| crystal | symmetry | system | method | E_f [eV atom⁻¹] |
|---|---|---|---|---|
| H4MgO4P3Rb3 | P-1 | - | DFT (r2SCAN) | -1.45 |
| Be3Fe | Pm-3m | spin polarisation off | DFT-PBE | -0.15 |
| NbRh4 | R-3m | - | DFT-PBE | -0.07 |
| BiF4Na | I4_1/amd | - | DFT (r2SCAN) | -2.75 |
| BiPuRh | F-43m | - | DFT (r2SCAN) | -0.62 |
| Ni9S10 | P-3m1 | - | DFT-PBE | -0.33 |
| Ba2Rh | Fm-3m | - | DFT-PBE | -0.14 |
| Cu3Se4V | P-43m | - | DFT (r2SCAN) | -0.58 |